{"compound": "ZnCd2SeTe2", "space_group": "I-4m2, No. 119", "method": "optB88-vdW", "remark": "without LO-TO splitting", "top optical phonon [cm-1]": 186}
{"compound": "Y8Bi3SbTe4", "space_group": "R-3m", "system": "S substituting for Te (site 1 of 2), 1 in 8", "method": "r²SCAN", "substitution energy [eV]": -0.67}
{"compound": "VZnAgO4", "system": "(100)-oriented slab, roughly 8 angstroms thick", "method": "HISS", "calculated smallest direct gap [eV]": 4.387}
{"compound": "ZnRuO4", "space_group": "P2/c, No. 13", "system": "(001)-oriented surface, slab thickness = 10.0 Å", "method": "GGA-PBEsol", "work function [eV]": 6.04}
{"compound": "palladium diselenide", "space_group": "Pbca, No. 61", "system": "Pd-site In, sublattice concentration 1/8", "method": "GGA-PBEsol", "lattice constant a [Å]": 6.218, "lattice constant b [Å]": 6.215, "lattice constant c [Å]": 6.217, "mean distance from the doped site to its 6 nearest neighbours [Å]": 2.769, "change in volume per atom [%]": 3.804}
{"compound": "ZnAg2SiO4", "space_group": "Pc, No. 7", "system": "Ag-site Ir (site 2 of 2), sublattice concentration 1/8", "method": "HSE", "calculated widest gap near the Fermi level [eV]": 1.394, "calculated gap between filled and empty levels [eV]": 1.394}
{"compound": "sodium nickel oxide", "space_group": "P2_1/c, No. 14", "system": "(010)-oriented surface, slab thickness = 4.5 Å", "method": "PBEsol+U+SOC", "remark": "doubtful: it includes the strain energy of another functional's geometry", "surface energy [J/m2]": 1.16}
{"compound": "CuNb2CS2", "space_group": "P3m1, No. 156", "system": "neutral Cu on the Nb site (3-fold site), 24-atom cell, μ_i = μ_i(pure element)", "method": "r²SCAN+SOC", "defect formation energy [eV]": 3.52}
{"compound": "chromium gallium carbide MAX phase", "system": "Cr-site Re, sublattice concentration 1/16", "method": "r²SCAN", "remark": "doubtful", "density of states within about 0.4 eV of the Fermi level [states/eV per atom]": 0.625, "spin polarisation near the Fermi level [%]": 31.41, "net spin moment of the cell [μB]": 18.64, "largest spin moment on one atom [μB]": 2.121}
{"compound": "Pt4AuZn10", "space_group": "C2/m", "system": "neutral Au-on-Pt antisite (site 1 of 2), 45-atom cell, from the pure elements", "method": "r²SCAN+SOC", "remark": "doubtful: it includes the strain energy of another functional's geometry", "defect formation energy [eV]": 0.55}
{"compound": "Mg4Pd3", "space_group": "R-3", "system": "Cu substituting for Pd, 1 in 12", "method": "r²SCAN", "remark": "doubtful", "density of states within about 0.4 eV of the Fermi level [states/eV per atom]": 0.357}
{"compound": "Ni6In2Sn3Sb", "space_group": "Pmm2", "method": "vdW-DF2", "volume [Å³/atom]": 19.5}